With r²SCAN, we obtain for Nd7O5(SeO3)4Cl3 (space group P-1, triclinic) an effective hole mass along a direction tilted 8° from the normal to the b–c plane of 7.6 m_0, a valence-band hole effective mass at an angle of 18° to the reciprocal axis c* of 14 m_0 and a hole effective mass m_h* at 19° from [010] of 26 m_0.

Calculations on Sr2Ti6O11N2 (space group Cm) with r²SCAN yield an average Bader volume of Sr of 17.7 Å^3, an average Bader volume of Ti of 7.1 Å^3, an average Bader volume of O of 14.0 Å^3 and an average Bader volume of N of 14.2 Å^3.